First-principles data

Crystal  Space group  Case  Theory  Result
2H-WSe2  P63/mmc  interstitial C  r²SCAN+rVV10  d_NN(C–Se) at q = +1 1.81 angstrom; d_NN(C–Se) at q = 0 1.83 angstrom; d_NN(C–Se) at q = -1 1.84 angstrom; d_NN(C–Se) at q = -2 1.87 angstrom
hexagonal CdSe  -  carbon interstitial (C(i))  DD-RSH-CAM  d_NN(C–Se) at q = +4 1.85 angstrom; d_NN(C–Se) at q = +3 1.89 angstrom; d_NN(C–Se) at q = +1 1.74 angstrom; d_NN(C–Se) at q = 0 1.82 angstrom
monoclinic As2Se3  P2_1/c  carbon replacing selenium (C(Se)), Wyckoff position 4e, coordinated by 2 As at 2.41 Å on average  r²SCAN+rVV10  d_NN(C–Se) at q = 0 1.96 angstrom; C off-site displacement, q = 0 2.02 angstrom; d_NN(C–As) at q = -2 1.88 angstrom; C off-site displacement, q = -2 1.20 angstrom